Computed values

Calculations on Th₃Ga₂ intermetallic (P4/mbm, no. 127) with DFT (PBE) yield an enthalpy of formation of -0.41 eV/atom.

Calculations on interstitial H in Pb3Br7 (C2/m) with the study of a defect (r²SCAN+rVV10, against HSE06's band edges) yield a defect formation energy for a midgap Fermi level, minimized over the allowed atomic chemical potentials of 1.18 eV.

With r2SCAN meta-GGA, we obtain for the (20-21) surface of Ba2Rh9B6 (P6/mmm) a specific surface energy of 1.68 J/m2.

Calculations on the C-polar (111) surface of zinc-blende SiC at +2.5% applied strain with CN at two-thirds of the sites and phosphorus at the rest with LDA (remark: counted from the hydrogen-terminated face) yield an induced surface stress Δσs of -5.25 N/m.